B- and P-doped silica glass with B:P:Si = 3:2:14 (simulated as Si28B6P4O75), reaction P-O + HBr → P-Br + H-O of one molecule with one P-O bond, at a single 1.58 Å bond chosen to give a low transition state and a low product, with the attacked P bonded to 4 O and the departing O bonded to 1 P and 1 Si at 137° to the bond by r2SCAN+rVV10 (remark: the glass is a bond-switching model; other bonds change too; the highest of 2 saddles; a higher saddle may lie on the way) → ZPE correction to the TS energy (relative to the gas-phase molecule and the empty glass) 0.10 eV
carbon (space group Fd-3m), Pd on a lattice site, charge -2, spin 1, about C3v symmetry, nucleus: Pd with 12 C at 1.88 to 2.56 Å, part of the defect and with the most spin by PBEsol on HSE06 geometries (remark: transition-metal guests' couplings missed their lab check; the orbital term is left out, and may be large) → dipolar ¹⁰⁵Pd hyperfine coupling constant T (A∥ = A_iso + 2T) 18.8 MHz
indium monophosphide, pair made of Se at the P position and C at the P position, charge 0, atom: In with 1 C at 2.20 Å, 2 P at 2.58 Å and 1 Se at 2.80 Å, 2.2 Å from the defect by r2SCAN ΔSCF (remark: such values missed their lab check, which had only other elements; one k-point can split like atoms by about 0.3 eV) → EB(In 3d) − EB(In 3d, perfect crystal) 0.04 eV, initial-state contribution to the In 3d core-level shift relative to the perfect crystal -0.02 eV, core-hole screening component of the indium 3d XPS chemical shift vs. the defect-free crystal 0.06 eV
W(110), with half a layer of O in threefold hollows (2×1), reaction H2S → SH* + H* (dissociative adsorption), 1.13 nm² cell by transition-state theory on r2SCAN+rVV10 (remark: this method missed its lab check on barriers) → lg(k/s⁻¹), adsorbed state → TS, at 100 °C 10.1, lg(k/s⁻¹), adsorbed state → TS, at 200 °C 10.6, lg(k/s⁻¹), adsorbed state → TS, at 300 °C 10.8, lg(k/s⁻¹), adsorbed state → TS, at 400 °C 11.0
a-InGaZnO (In:Ga:Zn = 10:1:1), O atom (bonded to 4 In; 2.50 Å from the defect) at interstitial H (charge -1; as H on metal; nearest metals Zn at 1.8 Å, In at 1.9 Å, In at 2.9 Å, In at 3.3 Å and In at 3.4 Å) by HSE06 on r2SCAN geometries (remark: such values missed their lab check; a learned potential made the glass; the structure isn't a minimum in HSE06; usually not the lowest form at this charge; the sign means little, as η is near 1) → C_Q (e²qQ/h) of ¹⁷O 2.31 MHz
polar orthorhombic (Pca21) HfO2 with Sr on 6.25% of the cation sites and compensating vacancies on 3.12% of the O sites, (111) film at 0% biaxial strain, one quasi-random Hf30Sr2O62 cell, uniform polarization reversal with oxygen crossing the cation planes, through Pbcm by r2SCAN+rVV10 (remark: not checked against measurements) → ferroelectric switching barrier 145.3 meV per formula unit, ΔE between final and initial polarization states, E_final − E_initial, with dopants kept on their original sites 0.0 meV per formula unit, c-axis spontaneous polarization, half the polarization change on switching 63.2 μC cm⁻², out-of-plane component of the spontaneous polarization (Ps) 36.7 μC cm⁻²
a single In adatom on Si(100)-(2×1), with one OH and one H on each dimer, and every OH on the same side of the row by rev-vdW-DF2 (remark: the same calculation in r2SCAN+rVV10 missed its lab check on barriers) → lowest-barrier direction's hop activation energy 0.576 eV, hopping diffusion barrier E_hop along the next-easiest direction after the easiest 0.583 eV
gaseous W(PH3), name: (phosphine)tungsten by binary-encounter-Bethe (BEB) theory on G0W0 levels//ωB97X-D3(BJ) (remark: not checked against measurements; a ground state's spin is unsure) → 8 eV total electron ionisation (EI) cross-section 1.65 Å², 10 eV total electron ionisation (EI) cross-section 3.68 Å², 12 eV total electron ionisation (EI) cross-section 5.31 Å², 15 eV total electron ionisation (EI) cross-section 7.36 Å², 20 eV total electron ionisation (EI) cross-section 10.2 Å², 30 eV total electron ionisation (EI) cross-section 13.2 Å²
diamond-cubic Ge (space group Fd-3m), Ga on Ge's site next to Sb on Ge's site, in its lowest form at each charge by HSE → relaxation volume in charge state 0 11.8 Å³, slope of the defect formation energy versus biaxial strain in the (001) plane (tensile positive) for charge state 0 -70 meV/%, strain derivative of the defect formation energy for uniaxial stress along [110] (tensile strain positive), charge state 0, minimum over defect orientations -35 meV/%, rate of change of the formation energy with uniaxial-stress tensile strain along [110], q = 0, highest value over orientations -33 meV/%
GaAlSb2 (space group P-4m2), Co on Ga's site, an ordered alloy by r2SCAN+rVV10 with HSE06 band edges (remark: spin-orbit coupling matters here, and is left out; less sure for a partly filled d or f shell; this method missed its lab check) → transition level ε(0/-1) measured from the VBM 0.09 eV, transition level ε(0/-1) measured down from the CBM 1.00 eV
gaseous TiCl2(OtBu), name: (tert-butoxo)dichlorotitanium by binary-encounter-Bethe (BEB) theory on G0W0 levels//ωB97X-D3(BJ) (remark: not checked against measurements) → peak total electron-impact ionisation cross-section 23.3 Å², energy of the electron-impact ionisation cross-section maximum 75 eV
single Ta adatom on the Rh(110) surface by GGA-PBEsol (remark: the same calculation in r2SCAN+rVV10 missed its lab check on metal adatoms; the adatom is metastable, as it's lower once it enters or rearranges the surface) → energy of adsorption from the free atom (negative for stable adsorption) -9.478 eV
OH-terminated α-cristobalite SiO2(101) with 4.9 single Si-OH groups per nm², band of the rock of CH3 bonded to Si (the highest in wavenumber of 3 such; 3 modes per cell) at the reacting site before the step O-SiMe3* + MoO2Cl2 → O-MoO2Cl* + SiMe3Cl (earlier: SiMe3(NMe2) binds at O-H and loses NMe2 as HNMe2), lateral cell size 1.6 nm² by r2SCAN+rVV10 → weight of the assigned motion in the band 68 %
gaseous Ga(O)Me, name: methyloxogallium by binary-encounter-Bethe (BEB) theory on G0W0 levels//ωB97X-D3(BJ) (remark: not checked against measurements) → Maxwell-averaged electron ionisation rate coefficient ⟨σv⟩ at Te = 2 eV 2.5e-16 m³/s, Maxwell-averaged electron ionisation rate coefficient ⟨σv⟩ at Te = 3 eV 1.9e-15 m³/s, Maxwell-averaged electron ionisation rate coefficient ⟨σv⟩ at Te = 5 eV 1.1e-14 m³/s, Maxwell-averaged electron ionisation rate coefficient ⟨σv⟩ at Te = 10 eV 5.6e-14 m³/s
In-Zn-O in the amorphous phase (In:Zn at. ratio 2:1), O atom (bonded to 2 In and 1 Zn; 2.77 Å from the defect) at two interstitial H from a split H2 (charge 0; as one H on metal and a hydroxyl; the metals nearest to either H are Zn at 1.6 Å, Zn at 1.7 Å, In at 2.6 Å, Zn at 2.6 Å and In at 2.6 Å) by r²SCAN (remark: not checked against measurements; a learned potential made the glass; with the core hole its sign may differ) → O 1s XPS binding energy shift (initial-state approximation) referenced to the mean of all O sites in the defect-free film 0.09 eV, initial-state contribution to the O 1s binding energy shift, referenced to the same atom with no defect present 0.05 eV
second intermediate in the aqueous cleavage of the Si-P bond of SiF3-PH2 (a cluster model of phosphorus-doped silicon) by HF2⁻, 3 further explicit waters, etchant at 1 mol/L, associative path; at this point: adduct by ωB97M-V/SMD//B3LYP-D4 → Si–P(leaving group) Wiberg bond index 0.70, IAO atomic charge at the Si centre 1.81 e, partial charge on the leaving phosphorus from intrinsic atomic orbital analysis -0.31 e
step Si2H6* + F* → SiH3SiH2* + HF* on Si-terminated TaSi2(10-12) at a pre-existing F coverage of 15.7 per nm², simulation cell of 1.53 nm² in the surface plane by harmonic transition-state theory on RPBE//rev-vdW-DF2 (remark: the surface itself rearranges; the layer rearranges into a lower form than its reference; an adsorbed state may be short-lived; the layer has a lower arrangement that the search missed; the search may have missed a lower arrangement of the layer; may include a further rebuilding of the surface) → common logarithm of the rate constant of the back reaction in s⁻¹ per site, at 300 °C and unit coverages -3.9
reaction Al(iPr-amd)I* → AlI* + iPr-amd* on Al/Cu-terminated θ-CuAl2(101), iPr-amd: N,N'-diisopropylacetamidinate by harmonic transition-state theory on optB88-vdW//rev-vdW-DF2 (remark: the same calculation in rev-vdW-DF2 missed its lab check on barriers) → log10 of the rate constant of the forward reaction in s⁻¹ at 200 °C -1.1, log10 of the rate constant of the forward reaction in s⁻¹ at 300 °C 1.2, log10 of the rate constant of the forward reaction in s⁻¹ at 400 °C 2.9, common logarithm of the rate constant of the back reaction in s⁻¹ per site, at 300 °C and unit coverages 4.5
the gas-phase reaction Ru(vtms)(CO)4 → Ru(CO)4 + SiMe3(vinyl), vtms: vinyltrimethylsilane by a collision-limit estimate on r2SCAN-D4//PBE0-D3(BJ) (remark: not checked against measurements) → log10 of the upper limit to the high-pressure-limit rate constant (s⁻¹) at 200 °C 6.3, log10 of the upper limit to the high-pressure-limit rate constant (s⁻¹) at 300 °C 8.7, log10 of the upper limit to the high-pressure-limit rate constant (s⁻¹) at 400 °C 10.4
a Si vacancy with added 3 H near the interface of Si4O5N2 on Si(001), 1.0 Å into the Si from interface 1 by r²SCAN (remark: one site in one model; one charge is only metastable; the same calculation in HSE06 missed its lab check) → (+2/+1) charge transition level above the Si VBM -1.20 eV, (0/-1) charge transition level above the Si VBM 0.79 eV
Ge3≡Ge• dangling bond near the HfO2/Ge(001) interface, 0.6 Å into the Ge from interface 1, the upper (001) face of Ge against HfO2, total charge 0, reaction: Ge-H → H in one of that atom's back bonds by HISS + transition-state theory with a kT/h prefactor (remark: one path at one site in one model; the bonds that change differ from those named; the reactants have a lower arrangement; not checked against measurements) → decadic logarithm of the forward rate constant in 1/s, corrected for zero-point energy, at 125 °C 7.2, decadic logarithm of the forward rate constant in 1/s, corrected for zero-point energy, at 400 °C 9.8
niobium disilicide (space group P6222), C40 structure, uniaxial tension along [10-10], all other stress components relaxed by r²SCAN → Nb-Si bond length (most elongated bond of this type) under a tensile strain of 0% 2.838 Å, Nb-Si bond length (most elongated bond of this type) under a tensile strain of 1% 2.869 Å, Nb-Si bond length (most elongated bond of this type) under a tensile strain of 2.5% 2.915 Å, Nb-Si bond length (most elongated bond of this type) under a tensile strain of 5% 2.995 Å, Nb-Si bond length (most elongated bond of this type) under a tensile strain of 7.5% 3.079 Å, Nb-Si bond length (most elongated bond of this type) under a tensile strain of 10% 3.170 Å
activated complex through which RhCl(CO)2 and GeH4 exchange ligands in the gas phase to form RhH(CO)2 and GeH3Cl, elementary reaction 2 of 2 in the spin-singlet route by ωB97X-D3(BJ) → separation of the germanium and chlorine atoms between which the reaction forms a bond 2.33 Å, bond order (Mayer) of the Ge–Cl bond formed on going from reactants to products 0.64
In-Ga-O in the amorphous phase (In:Ga at. ratio 1:2), O atom (bonded to 3 Ga; 2.74 Å from the defect) at an O vacancy holding one H (charge +1; as H on metal; the missing O was bonded to 1 In and 3 Ga; nearest metals Ga at 1.9 Å, Ga at 1.9 Å, Ga at 2.4 Å, In at 2.7 Å and Ga at 3.2 Å) by HSE06 on r2SCAN geometries (remark: such values missed their lab check; a learned potential made the glass) → C_Q (e²qQ/h) of ¹⁷O 6.13 MHz
gallium monoarsenide, pair made of a vacant As site and Sn at the Ga position, charge +1, spin 1/2, about Cs symmetry, nucleus: Ga with 4 As at 2.45 to 2.46 Å, 7.85 Å from the atom with the most spin by r2SCAN on HSE06 geometries (remark: this charge is never the stable one; the isotropic part lacks core polarization; in a test radical the isotropic part was over 25% off the all-electron value) → gallium-69 contact hyperfine constant 98.2 MHz, axial hyperfine coupling constant b of ⁶⁹Ga (with A∥ = a + 2b) 6.30 MHz
gaseous MoCl2(NMe2), name: dichloro(dimethylamido)molybdenum by binary-encounter-Bethe (BEB) theory on G0W0 levels//ωB97X-D3(BJ) (remark: not checked against measurements) → 10 eV total electron ionisation (EI) cross-section 0.314 Å², 12 eV total electron ionisation (EI) cross-section 1.21 Å², 15 eV total electron ionisation (EI) cross-section 3.95 Å², 20 eV total electron ionisation (EI) cross-section 8.74 Å², 30 eV total electron ionisation (EI) cross-section 15.2 Å², 50 eV total electron ionisation (EI) cross-section 20.1 Å²
cubic SrTiO3 (Pm-3m) with a 3.7% Nb fraction on the Ti sublattice (6.2×10²⁰ cm⁻³), neutral dopants arranged periodically, fixed undoped r2SCAN cell, without spin-orbit interaction by TASK on r2SCAN geometries (remark: not checked against measurements; forms that distort the whole host were lower) → n/ND 1
the aqueous cleavage of the Si-Si bond of SiF3-SiH2CH3 (a cluster model of carbon-doped silicon) by water, 3 further explicit waters, in pure water, an alternative to the lowest path found, associative path by ωB97M-V/C-PCM//B3LYP-D4 (remark: this method missed its lab check; a structure keeps a stray imaginary mode) → Δ‡G at 25 °C (greatest increase from the reactants or any preceding local minimum) 142.4 kJ/mol
hydroxyl-covered MgO(111) with a starting bridging OH coverage of 13.1 nm⁻², after ligand exchange of 13.1 OH per nm² for Br, reaction OH(surface) + HBr(g) → Br(surface) + H2O(g), lateral cell area of 0.92 nm² by r2SCAN+rVV10 (remark: not checked against measurements; a rebuilt layer, which a real surface needn't reach) → ΔEr averaged over coverage from 0 to this value 0.39 eV, mean differential reaction energy over the coverage step from 9.8 per nm² to this coverage 0.38 eV
polar orthorhombic hafnium(IV) oxide (space group Pca21), N at the O position, 3-fold Hf-coordinated O site, mean distance 2.10 Å, total magnetic moment 0 μB for q = +1 and 1 μB for q = 0 by r²SCAN (remark: a lower electronic state was found; the carrier changes its orbital on the way; one vibration describes it poorly; from an extrapolated curve; such barriers missed their lab check, and real ones can be far lower) → electron capture barrier Eb (classical, CCD, initial charge state q = +1) 0.00 eV
Cu substituting for Ru at the Σ5 (210)[001] symmetric tilt grain boundary in CsCl-type RuAl, one solute atom per 1.19 nm² by GGA-PBEsol (remark: not checked against measurements) → lowest segregation energy, referenced to a substitutional site in bulk RuAl (negative values favour segregation) -0.01 eV
platinum dialuminide (space group Fm-3m), vanadium at the Al position, chemical-potential range limited by precipitation of the pure elements or by vacancies forming spontaneously, without other compounds as competing phases by PBEsol on r2SCAN geometries (remark: not checked against measurements) → heat of solution of bulk vanadium at the Pt-rich limit 0.38 eV, heat of solution of bulk vanadium at the Al-rich limit 1.67 eV